Computed values

r2SCAN predicts that cubic NiCuAl2 (Fm-3m, #225) has a mean atomic volume of 12.3 Å³ per atom.
r²SCAN+SOC gives an O dopant on a C site (O_C) (site 4 of 6) in trigonal Ti2Ta2AlC3 (P3m1, #156) (16.7% O doping) a mean density of states in a window of roughly ±0.4 eV centred on E_F of 0.331 states/eV per atom.
PBEsol predicts that rhombohedral Nb5C4N (R-3m, #166) has a mean density of states in a window of roughly ±0.4 eV centred on E_F of 0.382 states/eV per atom.
HSE06+D3(BJ) gives rhombohedral LaHCl2 (R3m, #160) a theoretical max. energy gap near E_F of 5.517 eV and a theoretical HOMO-LUMO gap of 5.517 eV.
SevenNet-l3i5 (machine-learned potential) predicts that cubic HfZr3Co4Ni4In4 (P-43m, #215) has a mean atomic volume of 15.8 Å³ per atom.
PBEsol gives orthorhombic Cd4ZnSTe4 (Imm2, #44) a theoretical direct band gap of 0.579 eV.
LDA gives orthorhombic Ag7Cu (Cmmm, #65) a mean density of states in a window of roughly ±0.2 eV centred on E_F of 0.246 states/eV per atom.
HSE06 gives hexagonal ZrPo (P6_3/mmc, #194) (remark: doubtful) a mean Fermi speed of 4.631 10⁵ m/s.
r2SCAN gives the (010) surface of V3Al (Cmmm) (6.4 Å film) an average nearest-neighbor distance ⟨d_NN⟩ of 2.539 angstrom, a slab thickness between the outermost nuclei of 4.507 angstrom and a closest atom–atom distance of 2.463 angstrom.
SOGGA predicts that a (001)-oriented monoclinic Ba3Pd3Cu surface (C2/m, #12) (14.9 Å slab) has a workfunction of 2.48 eV.
PET-OMat-S (machine-learned potential) gives a (110)-oriented tetragonal Ti2CoZn surface (P4/mmm, #123) (10.6 Å slab) an E_surf of 1.63 J/m2.
r²SCAN0 gives monoclinic Ba12Ni4SiO15 (C2, #5) a theoretical max. energy gap near E_F of 2.461 eV, a theoretical HOMO-LUMO gap of 2.461 eV and a maximum site-projected spin moment of 1.631 μB.
r2SCAN predicts that monoclinic Ag2CdGeSe3Te (Cm, #8) has a formation energy of -0.32 eV atom⁻¹.
HSE06 predicts that a S dopant on an O site (S_O) (site 1 of 8) in monoclinic HfTiGe2O8 (Pm, #6) (6.25% S doping) has a theoretical max. energy gap near E_F of 2.562 eV and a theoretical HOMO-LUMO gap of 2.562 eV.
r2SCAN gives a (010)-oriented monoclinic In5N2As2Sb surface (Cm, #8) (8.0 Å slab) an E_surf of 0.48 J/m2.
SevenNet-l3i5 (machine-learned potential) predicts that Au substituting for Co in LaCo (P63/mmc) (1 in 16) has a substitution energy of -1.13 eV.
PBEsol predicts that a (101)-oriented tetragonal Mn5ZnGa4 surface (P4/mmm, #123) (7.9 Å slab) has a mean density of states in a window of roughly ±0.2 eV centred on E_F of 0.565 states/eV per atom, a spin polarization near the Fermi level of -10.74 % and a maximum site-projected spin moment of 3.436 μB.
PET-OMat-S (machine-learned potential) gives a (100)-oriented tetragonal HfZrCN surface (I-4m2, #119) (4.6 Å slab) an E_surf of 1.45 J/m2.
HLE16 predicts that a neutral I interstitial in AgTlI2 (I4/mcm) (32-atom cell) (remark: doubtful) has a theoretical max. energy gap near E_F of 1.500 eV.
PBEsol+DMFT predicts that a two-dimensional (2D) nanosheet of trigonal NiSe (P-3m1, #164) (2 layers thick) has a highest long-lived on-site d-electron moment in the paramagnetic (PM) phase of 0.109 μB, a maximum equal-time d-shell moment of 1.077 μB and a quasiparticle mass enhancement 1/Z of 1.341.
r2SCAN gives Zn substituting for In (site 1 of 4) in In4Al3As6Sb (Cm) (1 in 12) a length of lattice vector a of 7.301 angstrom, a unit cell dimension b of 4.214 angstrom, a unit cell dimension c of 24.30 angstrom, an avg. dopant–NN distance (4 neighbors) of 2.473 angstrom and a change in cell volume per atom of -1.242 %.
r²SCAN+rVV10+SOC predicts that a Ta dopant on a Sb site (Ta_Sb) (next to 6 Se) in rhombohedral Sb2Se2Te (R3m, #160) (on 1 of 14 sublattice sites) has a substitution energy of -0.42 eV.
BEEF-vdW gives orthorhombic CSiGe2 (Pmn2_1, #31) a mean atomic volume of 16.8 Å³ per atom.
r²SCAN-L predicts that orthorhombic TiNbMo14 (Cmmm, #65) has a mean density of states in a window of roughly ±0.4 eV centred on E_F of 0.572 states/eV per atom.